NaLuO<sub>2</sub> (R-3m) by DD-r2SCANH with spin-orbit coupling → excess of the least direct gap over the band gap by DD-r2SCANH 0.00 eV
CaPb<sub>2</sub>O<sub>5</sub> (C2/c) by r2SCAN+rVV10 → formation energy -1.5 eV per atom
NpAu<sub>2</sub>Cd (Fm-3m), (110) slab by RPBE → adsorption energy of H by RPBE 0.13 eV, adsorption energy of CO by RPBE -0.70 eV, adsorption energy of H less that of CO by RPBE 0.83 eV
monoclinic zinc tungstate by r2SCAN → formation energy -2.1 eV per atom [experiment: formation enthalpy = -293 kcal/mol (298 K)]
LaCoCu (P-6m2) by PBE → formation energy 0.0 eV per atom
Pb3NiF4 (P-43m) by r2SCAN+U (remark: the magnetic order is undecided) → net magnetic moment 0.0 μB per atom
NaGa2F7 (Imma), ion: Na, by: vacancy by the learned potential PET-MAD (on structures that it relaxed and DFT didn't) → migration barrier for Na by vacancies, by a learned potential 0.19 eV, migration barrier for Na by vacancies in all three directions, by a learned potential 0.60 eV
ThAg2 (P6/mmm), (10-10) surface by PBE → work function 4.2 eV
Cd-doped GaSb (10^20.01 cm⁻³) grown at 700 °C with an anion share of 0.9 by HSE (33% exact exchange) with Kumagai-Oba correction → acceptor level 0.0128 eV
Cs<sub>2</sub>PbB<sub>6</sub>O<sub>12</sub> (R-3c) by HSE06 → calculated band gap 4.8 eV
Be2GeSe4 (I-4) by r2SCAN+rVV10 → formation energy -0.6 eV per atom
ReB2-type WB2 (P63/mmc) by r2SCAN → formation energy -0.4 eV per atom
Y<sub>2</sub>Se<sub>3</sub> (yttrium sesquiselenide) (Fddd) by HSE06 → calculated band gap 2.1 eV
SiSeS (I2<sub>1</sub>2<sub>1</sub>2<sub>1</sub>), (101) slab by r2SCAN+rVV10 → surface energy 0.8 J/m²
(CH3)2SiH(OCH3) at T = 200 °C by B3LYP-D3(BJ) → saddle energy on oxide 0.85 eV, reaction energy on oxide -0.28 eV
MgZr<sub>2</sub>As<sub>3</sub> (Immm) by r2SCAN → density 5.82 g/cm³, energy above competing phases 30 meV/atom, cohesive energy 4.71 eV/atom, states at Fermi level 0.31 per eV per atom
WO<sub>2</sub>I<sub>2</sub> (tungsten diiodide dioxide) (I4/mmm) by rev-vdW-DF2 → density 6.31 g/cm³, states at Fermi level 0.209 per eV per atom [experiment: WO2I2 (monoclinic): density = 6.39 g/cm³ (298 K)]
Ce2SnS5 (Pbam), U: 5, valence: 3 by r2SCAN+U, with Ce³⁺ and U = 5 eV → position of the highest filled 4f level by r2SCAN+U -2.4 eV, position of the lowest empty 4f level by r2SCAN+U 3.5 eV
SrCa<sub>2</sub>Pt (Pnma) by r2SCAN → formation energy -0.6 eV per atom
Nb-doped MoSe<sub>2</sub> (10^19.4 cm⁻³) grown at 1100 °C with an anion share of 0.7 by VASP (PBEsol) → log10 of the holes per cm³ 18.96, acceptor level 0.0840 eV, log10 of the solubility per cm³ 21.17, supersaturation -1.00 eV
Cl/Si<sub>1</sub>Ge<sub>1</sub>/H stack (1.5% compressive strain, 8e12 holes/cm²) by r2SCAN → Stark shift of the gap -52 meV, gate voltage -1.62 V, capacitance-equivalent thickness 1.63 nm
ordered Hg<sub>0.4</sub>Cd<sub>0.6</sub>Cl<sub>2</sub> (R-3m), (0001) slab by r2SCAN+rVV10 → surface energy 0.1 J/m²
Bi2MgS4 (Cm) by r2SCAN+rVV10 → density 5.39 g/cm³, energy above competing phases 67 meV/atom, cohesive energy 3.47 eV/atom
CdZnSiS<sub>4</sub> (I-4) by PBEsol → density 3.78 g/cm³